Calculations on trigonal TaZrHfN3 (space group No. 156) with DFT-PBE yield a density of states within about 0.4 eV of the Fermi level of 0.366 states/eV per atom.

With PET-MAD-S 1.6 (machine-learned potential), we obtain for tetragonal K2FCl (space group No. 123) (remark: without LO-TO splitting) a top optical phonon of 231 cm-1.

With DFT-HSE06, we obtain for V3O4 (space group Fd-3m) a net moment of 1.00 μB/atom.

In experiments on unstrained YNbO4 (M fergusonite (monoclinic), C2/c), the highest zone-centre phonon is 815 cm⁻¹ (powder, Raman-active modes only, Raman spectroscopy). With DFT-PBEsol, we obtain for fergusonite yttrium orthoniobate (space group No. 15) (+2.25% strain along [001], no Poisson relaxation) (remark: without LO-TO splitting) a top optical phonon of 786 cm-1.

With DFT-r2SCAN, we obtain for orthorhombic Al2GaP2As (space group No. 44) (shear strain of +4.5% between the [001] and [100] directions) a lowest optical phonon at the zone centre (negative if imaginary) of 107.7 cm⁻¹.

With DFT-PBE, we obtain for monoclinic BAl3N2P2 (space group No. 6) a transverse speed of sound in a polycrystal of 5.029 km/s and an elastic Debye temperature of 703.7 K.

Calculations on NbAsP (space group Cm) (at 12 GPa) with DFT-PBEsol yield a longest distance from Nb to its first shell of neighbours of 3.212 Å and a change in volume of -6.679 %.

Calculations on monoclinic Ni3TiGeSi3 (space group No. 6) (ε_biax = +1.5% in the (001) plane) with DFT-PBE yield a longest distance from Ge to its first shell of neighbours of 2.789 Å and a strain normal to the (001) plane of -1.734 %.

With LDA+U, we obtain for orthorhombic SnTiSr2O6 (space group No. 38) (remark: doubtful) a volume of 12.4 Å³/atom.

With DFT-PBE, we obtain for trigonal CSi3O8 (space group No. 143) an energy of formation of -2.24 eV/atom.

With SCAN, we obtain for orthorhombic Pb4C3Ge (space group No. 25) a density of states within about 0.2 eV of the Fermi level of 0.425 states/eV per atom.

Calculations on AuGaC2O6 (space group R-3) with DFT-r2SCAN (remark: doubtful: it includes the strain energy of another functional's geometry) yield an energy of formation of -1.23 eV/atom.